Compound & Symmetry & Functional & Remark & Result \\
\hline
HfTiN2 & P4/nmm, No. 129 & PET-OMAD-S (machine-learned potential) & - & polycrystalline shear modulus in the Voigt-Reuss-Hill approximation 148.8 GPa; polycrystalline Young's modulus (Hill) 371.9 GPa; elastic stiffness coefficient c11 468.0 GPa; elastic stiffness coefficient c12 213.9 GPa; elastic stiffness coefficient c13 92.18 GPa; elastic stiffness coefficient c33 500.5 GPa \\
MgCdZn2O4 & Amm2, No. 38 & MACE-MPA-0 (machine-learned potential) & - & polycrystalline shear modulus in the Voigt-Reuss-Hill approximation 26.77 GPa; polycrystalline Young's modulus (Hill) 73.50 GPa \\
ZrSnS4 & P2/m, No. 10 & PBE+D3(BJ) & doubtful & polycrystalline shear modulus in the Voigt-Reuss-Hill approximation 20.51 GPa; polycrystalline Young's modulus (Hill) 51.58 GPa; ν (Hill average) 0.258 \\
ScGa3O6 & R-3, No. 148 & PBEsol & - & polycrystalline shear modulus in the Voigt-Reuss-Hill approximation 84.27 GPa; polycrystalline Young's modulus (Hill) 217.3 GPa; elastic stiffness coefficient c11 352.4 GPa; elastic stiffness coefficient c12 140.4 GPa; elastic stiffness coefficient c13 87.16 GPa; elastic stiffness coefficient c33 249.4 GPa \\
SnGe3 & Fmm2, No. 42 & PET-OMAD-S (machine-learned potential) & - & polycrystalline shear modulus in the Voigt-Reuss-Hill approximation 20.27 GPa; polycrystalline Young's modulus (Hill) 53.66 GPa; ν (Hill average) 0.324; Vickers hardness (empirical model) 3.061 GPa; longitudinal wave velocity of the polycrystalline aggregate 3.884 km/s; vt (polycrystal) 1.984 km/s \\
La4Ag8Mg3In & Pm-3m, No. 221 & PET-MAD-S 1.6 (machine-learned potential) & - & polycrystalline shear modulus in the Voigt-Reuss-Hill approximation 3.34 GPa; polycrystalline Young's modulus (Hill) 9.83 GPa; max. Γ phonon freq. (computed cell) 165.1 cm^-1; excess enthalpy over a mechanical mixture of Fm-3m LaAg2In and Fm-3m LaAg2Mg -0.961 meV per atom; ν (Hill average) 0.472; longitudinal wave velocity of the polycrystalline aggregate 2.991 km/s \\
YScN2 & P4/nmm, No. 129 & PET-MAD-S 1.6+D3(BJ) (machine-learned potential) & - & polycrystalline shear modulus in the Voigt-Reuss-Hill approximation 138.4 GPa; polycrystalline Young's modulus (Hill) 322.9 GPa; elastic stiffness coefficient c11 343.4 GPa; elastic stiffness coefficient c12 75.73 GPa; elastic stiffness coefficient c13 65.28 GPa; elastic stiffness coefficient c33 352.1 GPa \\
Bi2Sb2SeSTe4 & Cm, No. 8 & MACE-MPA-0+D3(BJ) (machine-learned potential) & - & polycrystalline shear modulus in the Voigt-Reuss-Hill approximation 17.45 GPa; polycrystalline Young's modulus (Hill) 45.32 GPa; ν (Hill average) 0.298 \\